Calculated properties

[HSE] FeP4, slab cut parallel to the (110) plane, thickness ~9 Å, Sb replacing the outermost P atoms: ionization potential = 4.98 eV
[HSE] Cs2CrF6 (Fm-3m), (110) surface, 6.3 Å film: ionization potential = 8.33 eV
[r²SCAN] Mg2Cd2ZnS5 (Cm), (010) surface, 8.0 Å film: ionization potential = 6.50 eV
[HSE03] Cs2S (Pnma), (110) surface, 13.5 Å film: ionization potential = 2.97 eV